Cs3CdTe3 in C2/m, #12, point defect V_Te^{×} by r2SCAN+rVV10 -> total magnetic moment change ΔM upon vacancy formation 0.00 Bohr magnetons
Ra8Ga8O19 in C2/m by HSE -> ΔHf -2.1 eV/atom
BST50 (BaSrTi2O6) in P4/mmm, #123 by G0W0 with spin-orbit coupling -> theoretical energy band gap 3.4 eV; vs experiment: Ba0.5Sr0.5TiO3 (alloy, Pm-3m): optical gap = 3.05 eV (film, spin-coated at 5500 rpm on Si, annealed at 850 C, Tauc plot from reflectance)
xenotime-type dysprosium arsenate by r²SCAN -> bulk modulus B0 146 GPa
Ta4FeCu in P4/mcc, (001) surface by r²SCAN -> surface formation energy 2.7 J/m²
Pr3ScCo8Sb8 in P4/mmm, #123 by r²SCAN (remark: 4f moments left out; the magnetic order is undecided) -> magnetic moment 0.0 μB/atom
lithium strontium orthosilicate (Li2SrSiO4) in P3121, #152 by HSE -> theoretical energy band gap 6.5 eV
BaLaTe4 in Pmma by r²SCAN -> shear modulus G 19 GPa, modulus of elasticity in tension 50 GPa
Cs3(SeH)Se in P21/c by r2SCAN+rVV10 -> bulk modulus B0 11 GPa
(110)-oriented CeTc4P2 surface in P42/mnm, #136 by PET-MAD, on structures that it relaxed and DFT didn't (remark: on the Tc side of (110)) -> energy barrier for dissociating gaseous H2 on the surface from a machine learning force field (MLFF), with structures optimised by the same model 0.00 eV
AlGeSe3 in P-31m, #162 by HSE -> theoretical minimum direct energy gap 2.54 eV
rhombohedral PbZrO3 in R3m by r²SCAN -> ΔHf -2.7 eV/atom
(101)-oriented SrNi2Si2N surface in I4/mmm, #139, ISPIN = 1 by r²SCAN -> workfunction 2.3 eV
Rh2CuSb in Fm-3m by r2SCAN+rVV10 -> volume 15 Å³ per atom
Ti4CuN2 in Cmcm by r²SCAN -> magnetic moment 0.0 μB/atom
ScHf3Si4 in Pm, #6 by r²SCAN -> ρ_calc 8.40 g/cm³, decomposition energy ΔEd (compound minus competing phases) 13 meV/atom, cohesive energy of the solid 6.07 eV/atom, density of states at the Fermi level 0.41 per eV per atom
ScNi2Ga in Fm-3m, (110) surface by RPBE -> ΔE_N (RPBE) -1.12 eV
zirconium monosulfide (ZrS) in P4/nmm, #129 by r²SCAN -> ΔHf -1.7 eV/atom
(0001)-oriented WC-type hafnium monosulfide surface by r²SCAN -> surface formation energy 1.8 J/m²
Ca3MgO in Pm-3m by r²SCAN -> magnetic moment 0.0 μB/atom
trigonal GST-147, point defect Fe_i by the study of a defect (r2SCAN+rVV10, against HSE06's band edges) -> ΔHf of the defect at EF = E_VBM + Eg/2 in its most favorable growth limit 1.58 eV, ΔEf of the interstitial (EF at mid-gap, μ of the pure element) 1.46 eV
Fe7Al3 in P4/mmm, #123 by r²SCAN -> shear modulus G 56 GPa, modulus of elasticity in tension 150 GPa
CsLaMgTe3 in Cmcm, #63 by r²SCAN -> electronic dielectric permittivity εel (r2SCAN meta-GGA) 5.30
Cd2Ge2As3P in C2, #5 by r²SCAN -> ρ_calc 5.30 g/cm³, decomposition energy ΔEd (compound minus competing phases) 2 meV/atom, cohesive energy of the solid 2.89 eV/atom